Simulation summary

At the r2SCAN level, Fe diffusing interstitially in quartz-type germania (path: the lowest for long-range travel along one line, charge +3) (remark: the supercell may bias an open shell's anisotropy; not checked against measurements) shows a lowest principal value of the elastic dipole difference, saddle point minus orientation-averaged ground state (positive = expansive) of -3.5 eV, a ΔP2 (ΔP1 ≤ ΔP2 ≤ ΔP3), principal values of the saddle-point elastic dipole minus the orientation-averaged ground-state dipole, positive = expansive of -1.2 eV and a highest principal value of the activation elastic dipole tensor (saddle point minus orientation-averaged ground state, positive for expansion) of 5.4 eV.

According to PBEsol, Al migration by the vacancy mechanism in zinc-blende ZnS (space group F-43m) (path: the lowest for long-range travel, on Zn's site, paired with a vacancy of Zn, charge -1) (remark: not checked against measurements) has a lowest principal value of the elastic dipole difference, saddle point minus orientation-averaged ground state (positive = expansive) of -4.6 eV, a ΔP2 (ΔP1 ≤ ΔP2 ≤ ΔP3), principal values of the saddle-point elastic dipole minus the orientation-averaged ground-state dipole, positive = expansive of -2.4 eV and a highest principal value of the activation elastic dipole tensor (saddle point minus orientation-averaged ground state, positive for expansion) of 1.6 eV.